{"formula": "interstitial H in amorphous InGaZnO4 of low density (5.53 g/cm³)", "case": "mean over samples, Fermi level at the conduction band minimum, against ½H2", "xc": "HSE06 (relaxed in HSE06)", "remark": "a learned potential made the glass; the activation energy is too high, to judge by measurements", "lowest formation energy plus long-range migration barrier (charge +1) [eV]": 0.43}